Cu₂OF₂ (Ibam); r2SCAN+U; avg. spin mag. moment per Cu (own + induced) 1 μ_B
CsKMoBr₆ (P312); r2SCAN+U+rVV10; avg. spin mag. moment per Mo (own + induced) 2 μ_B
alabandite (manganese sulfide); r²SCAN; avg. spin mag. moment per Mn (own + induced) 4.81 μ_B
KCo2MnCl8 (R-3); r²SCAN; avg. spin mag. moment per Co (own + induced) 3.24 μ_B; avg. spin mag. moment per Mn (own + induced) 4.48 μ_B
NiAlIO6 (P42nm); r²SCAN; avg. spin mag. moment per Ni (own + induced) 2 μ_B
BaRuIrO6 (P312); r²SCAN; avg. spin mag. moment per Ru (own + induced) 2.14 μ_B; avg. spin mag. moment per Ir (own + induced) 1.15 μ_B
TaVPt₂ (Cmmm); r²SCAN (remark: With all its spins parallel, the crystal lies 92 meV per spin above this order in r2SCAN, which is far less than in the model. So its spins don't follow the model, and none of these values can be relied on); avg. spin mag. moment per V (own + induced) 1.59 μ_B
Mn₂Ta₂O₇ (C2/m); r2SCAN+U; avg. spin mag. moment per Mn (own + induced) 5 μ_B
La₂ZnCoO₆ (R3̄); r2SCAN+U; avg. spin mag. moment per Co (own + induced) 1 μ_B
Ba2TiIrO6 (Fm-3m); r²SCAN; avg. spin mag. moment per Ir (own + induced) 0.99 μ_B
La₂ScSb₂ (P4/mbm); r²SCAN; avg. spin mag. moment per Sc (own + induced) 0.74 μ_B
ZrV₆Sn₄ (R3̄m); r²SCAN; avg. spin mag. moment per V (own + induced) 0.78 μ_B
Fe₂ZrF₈ (C2/m); r2SCAN+U; avg. spin mag. moment per Fe (own + induced) 4 μ_B
V₂GeN (P6₃/mmc); r²SCAN (remark: With all its spins parallel, the crystal lies 45 meV per spin above this order in r2SCAN, which is far less than in the model. So its spins don't follow the model, and none of these values can be relied on); avg. spin mag. moment per V (own + induced) 1.16 μ_B
CuNiSbS₄ (Imma); r²SCAN; avg. spin mag. moment per Ni (own + induced) 1.87 μ_B
SrCoTeO₅ (C2/c); r2SCAN+U; avg. spin mag. moment per Co (own + induced) 3 μ_B
Cr2RhIr (I4/mmm); r²SCAN; avg. spin mag. moment per Cr (own + induced) 2.56 μ_B
MnAl2Te4 (I-42m); r2SCAN+rVV10; avg. spin mag. moment per Mn (own + induced) 5 μ_B
Zr₂Co₃Ni (R3̄m); r²SCAN; avg. spin mag. moment per Co (own + induced) 1.1 μ_B
Bi2CuMnO6 (C2/m); r2SCAN+U; avg. spin mag. moment per Cu (own + induced) 1 μ_B; avg. spin mag. moment per Mn (own + induced) 3 μ_B
Co₃Si (P6₃/mmc); r²SCAN; avg. spin mag. moment per Co (own + induced) 1.31 μ_B
TlCoVCl₆ (C2); r2SCAN+U+rVV10; avg. spin mag. moment per Co (own + induced) 3 μ_B; avg. spin mag. moment per V (own + induced) 2 μ_B
RbNaCoI₄ (P2₁/m); r2SCAN+U+rVV10; avg. spin mag. moment per Co (own + induced) 3 μ_B
MnFeSi₂ (P4/mmm); r²SCAN; avg. spin mag. moment per Mn (own + induced) 0.68 μ_B